Formula; Space group; Method; Remark; Bulk over shear modulus; Longitudinal sound speed [km/s]; Transverse sound speed [km/s]; Mean sound speed [km/s]; Debye temperature [K]; Minimum lattice thermal conductivity [W/(m K)]
rhombohedral K1 O2 Y1; R-3m, #166; DFT (r2SCAN); -; 1.62; 6.25; 3.64; 4.04; 477; 1.2
monoclinic Ba3 In2 O16 P4; P2_1/c, #14; DFT (r2SCAN); -; 1.65; 4.66; 2.70; 2.99; 368; 0.95
BaCaPt2Ga4; Amm2; DFT (r2SCAN); metallic, and in good metals electrons carry most of the heat; 2.43; 3.48; 1.79; 2.01; 214; 0.50
monoclinic Au1 Pd8 V2; C2/m, #12; DFT (r2SCAN); metallic, and in good metals electrons carry most of the heat; 2.78; 4.73; 2.33; 2.62; 317; 0.86